DFT-r2SCAN predicts that HfAl2O5 in Cmcm has a highest zone-centre vibration of the computed cell of 865.2 cm⁻¹.
PET-OMat-S (machine-learned potential) predicts that FeLiCl6 in P-1 (on the lattice of LiRuCl6) has a highest zone-centre vibration of the computed cell of 316.9 cm⁻¹.
DFT-HSE06 predicts that HgMnCl2 in C2/m (+1.6% biaxial strain in the (010) plane) (remark: doubtful: it relaxed to a cell whose proportions differ from the given one's by over 8%) has a highest zone-centre vibration of the computed cell of 264.0 cm⁻¹, a largest spin moment on one atom of 4.624 μB, an energy relative to the unstrained cell of 0.813 meV/atom and a mean in-plane stress, positive in tension of 0.258 GPa.
vdW-DF3-opt2 gives Mg3CaTe4 in Pm-3m a highest zone-centre vibration of the computed cell of 217.9 cm⁻¹ and an energy of mixing from CaTe and MgTe in the Fm-3m structure of 36.62 meV/atom.
DFT-HSE06 predicts that ZnMn3S2Te2 in Pm (+1.2% shear strain between [001] and [010]) (remark: doubtful: the differences between the cells may be largely numerical noise or rounding) has a highest zone-centre vibration of the computed cell of 315.3 cm⁻¹.
DFT-r2SCAN predicts that Y2VAsO8 in I-4m2 has a highest zone-centre vibration of the computed cell of 913.5 cm⁻¹ and an energy of mixing from YVO4 and YAsO4 in the I41/amd structure of -0.228 meV/atom.
r2SCAN+D3(BJ) gives Po3TeSe8 in P2/m a highest zone-centre vibration of the computed cell of 209.2 cm⁻¹ and an energy of mixing from TeSe2 and PoSe2 in the R-3m structure of 2.036 meV/atom.
PET-MAD-S 1.6 (machine-learned potential) predicts that GeTe2 in I4/mcm has a highest zone-centre vibration of the computed cell of 177.7 cm⁻¹.